Calculated properties

When the reaction C3H8(g) → CH(CH3)2* + H* (dissociative adsorption) at two neighbouring atoms of a step's edge (bare Si and bare Si) on otherwise H-covered 4H-SiC(000-1) with bilayer steps (2.62 nm² cell) is calculated with r2SCAN+rVV10, the TS distance between the C and Si atoms that become bonded is 2.31 Å, the TS distance between the H and Si atoms that become bonded is 2.03 Å, the d(C–H) at the TS (bond cleaved) is 1.32 Å and the lower bound on ν<sub>imag</sub> at the transition state is 914 cm^-1.
We ran r2SCAN on a substitutional Tc impurity at the Hf site in monoclinic HfO<sub>2</sub> (P2<sub>1</sub>/c) (net spin 3 μB at charge 0 and 2 μB at charge -1) (remark: the host also self-traps holes; such values missed their lab check) and found that its photoluminescence linewidth at 0 K for recombination of a valence-band hole with the defect in charge state -1 is 0.50 eV.
When gaseous NbFCl4 (name: tetrachlorofluoroniobium) is calculated with ωB97M-V//ωB97X-D3(BJ), the cation energy change on optimisation from the neutral molecule's geometry is -1.09 eV and the negative-ion energy change on relaxing from the neutral's geometry is -0.77 eV.
When Zr5GaSn3 (P63/mcm) (r2SCAN structure) is calculated with PBEsol + Boltzmann transport with a constant mean free path (remark: the same calculation in r2SCAN missed its lab check; the mean Hall coefficient's sign depends on the scattering that is assumed; may not be converged; so anisotropic that a polycrystal's value can lie far from the mean), the ordinary low-field Hall coefficient R<sub>H</sub> for B ∥ a at 295 K (negative for electrons) is -0.547 ×10⁻¹⁰ m³/C, the low-field ordinary Hall coeff. (295 K, B ∥ c, n-type negative) is 4.32 ×10⁻¹⁰ m³/C and the direction-averaged initial slope dρ_H/dB of the ordinary Hall resistivity at 295 K (negative if electron-like) is 1.07 ×10⁻¹⁰ m³/C.
When randomly distributed Si vacancies in CoSi (P2<sub>1</sub>3) (12.0 per 100 lattice sites, or 24% of the Si sites, begun with parallel moments) is calculated with r2SCAN on PBEsol geometries (remark: this functional tends to overestimate metals' moments), the g(E<sub>F</sub>), electronic density of states per atom at the Fermi level is 0.39 states/(eV atom).
When a recoiling As atom in GaAs (F-43m) (bonded to 4 Ga, 144-atom cell at 0 K, kicked along [0.75 0.4 1], 54° from pointing at a bonded neighbour, on a line that passes 1.3 Å from the As atom 3.8 Å ahead, one trajectory after a recoil of 14.3 eV) is calculated with r2SCAN molecular dynamics, the E<sub>pot</sub>(t = 60.43 fs) − E<sub>pot</sub>(perfect crystal) is 9.72 eV, the E<sub>pot</sub>(t = 93.27 fs) − E<sub>pot</sub>(perfect crystal) is 9.76 eV, the E<sub>pot</sub>(t = 139.82 fs) − E<sub>pot</sub>(perfect crystal) is 11.60 eV, the E<sub>pot</sub>(t = 199.82 fs) − E<sub>pot</sub>(perfect crystal) is 11.39 eV, the E<sub>pot</sub>(t = 304.82 fs) − E<sub>pot</sub>(perfect crystal) is 10.98 eV and the E<sub>pot</sub>(t = 454.82 fs) − E<sub>pot</sub>(perfect crystal) is 10.71 eV.
When a Cl atom (bonded to Ti, and to Al of the surface; one of 4 alike) of intact adsorbed TiCl4 on bare NiAl(110) (coverage 1.08 per nm²) is calculated with r2SCAN+rVV10, the Cl-Ti bond distance is 2.38 Å, the d(Cl–Al_surf) is 2.44 Å and the height relative to the topmost heavy atom of the surface before adsorption is 2.6 Å.
When adsorbed atomic I on Si-terminated CoSi<sub>2</sub>(111) is calculated with rev-vdW-DF2 (remark: this method missed its lab check), the E<sub>ad</sub> (negative = bound) is -2.52 eV and the ΔE<sub>form</sub> (ref. HI(g) and H<sub>2</sub>(g)) is -1.39 eV.
We ran PBEsol + Boltzmann transport with a constant relaxation time on CuHf<sub>2</sub>Ge<sub>4</sub> (Cmcm) (r2SCAN structure, axes c < a < b) (remark: the same calculation in r2SCAN missed its lab check on Hall coefficients for a constant mean free path; a component's sign depends on the scattering that is assumed; so anisotropic that a polycrystal's value can lie far from the mean) and found that its ordinary low-field Hall coefficient R<sub>H</sub> for B ∥ a at 295 K (negative for electrons) is 9.28 ×10⁻¹⁰ m³/C, its ordinary low-field Hall coefficient R<sub>H</sub> for B ∥ b at 295 K (negative for electrons) is -0.297 ×10⁻¹⁰ m³/C, its low-field ordinary Hall coeff. (295 K, B ∥ c, n-type negative) is 6.83 ×10⁻¹⁰ m³/C and its direction-averaged initial slope dρ_H/dB of the ordinary Hall resistivity at 295 K (negative if electron-like) is 5.27 ×10⁻¹⁰ m³/C.
We ran LAK on r2SCAN geometries on a Ga atom (bonded to 4 O; 3.10 Å from the defect) at an O vacancy holding one H (charge +1; as H on metal; the missing O was bonded to 1 In and 2 Zn; nearest metals Zn at 1.8 Å, In at 2.0 Å, Zn at 2.8 Å, Zn at 2.9 Å and Zn at 3.0 Å) in amorphous InGaZnO_x (In/Ga/Zn molar ratio 1/1/2) (remark: such values missed their lab check; a learned potential made the glass) and found that its C_Q(⁷¹Ga) is 10.6 MHz.
We ran transition-state theory on optB88-vdW//r2SCAN+rVV10 on CF3C2H4SH adsorbed on methyl-functionalized amorphous SiO<sub>2</sub> (model of SiOCH) with 2.8 Si-CH<sub>3</sub>/nm² and 1.4 OH/nm² (1.45 nm² cell, gas at 10 Pa) (remark: not checked against measurements; one patch of a glass that a learned potential made; the slab may have a lower form) and found that its log10 of the equilibrium fractional coverage of the molecular (non-dissociated) precursor state at 250 °C, ignoring its reactions is -5.4.
When AlH<sub>3</sub>(ads) on Rh(111) is calculated with optB88-vdW//rev-vdW-DF2 (remark: the same calculation in rev-vdW-DF2 missed its lab check), the E<sub>ad</sub> (negative = bound) is -3.59 eV and the formation energy with respect to solid Al and gas-phase H<sub>2</sub> is -2.38 eV.